We ran r²SCAN on ScHf3N2 in P-3m1 and found that its compression modulus is 158 GPa.

When witherite (BaCO3) is calculated with HSE06, the theoretical smallest direct gap is 6.28 eV and the theoretical electronic band gap E_g with SOC included is 6.28 eV.

We ran HSE06 with spin-orbit coupling where it matters, at 300 K on stannite Cu2ZnGeS4 in I-42m and found that its hole density-of-states effective mass (HSE06) is 1.14 m_0.

We ran r²SCAN on thallium fluoride (TlF3) in Pnma, No. 62 and found that its net magnetization is 0.00 μB per atom.

We ran r²SCAN on hafnium niobium carbide (HfNb3C) in Pnma, No. 62 and found that its average surface energy of the equilibrium crystal shape is 2.24 J/m^2, its area fraction of the dominant facet family in the Wulff shape is 20 %, its flatness of the equilibrium crystal habit is 1.03, its equilibrium crystal shape (ECS) elongation is 1.13, its Wulff shape sphericity Ψ is 0.96 and its formation energy of a 5 nm nanoparticle is 0.136 eV atom⁻¹.

Experiment gives MgAl2O4 (spinel, Fd-3m) a mean surface energy of 1.8 J/m² (surface enthalpy, average over faces, derived indirectly, oxide melt solution calorimetry). When the (110) surface plane of magnesium aluminum oxide (MgAl2O4) in P4122, No. 91 is calculated with r²SCAN (remark: may be polar), the γ_surf is 2.79 J/m^2.

When the (110) surface plane of intermetallic CaNi4Sn2 in I4/mcm, No. 140 (nonmagnetic calculation) is calculated with r²SCAN, the γ_surf is 1.34 J/m^2.

We ran r2SCAN+rVV10 on intermetallic CaPtCu in Pnma, No. 62 and found that its compression modulus is 97 GPa.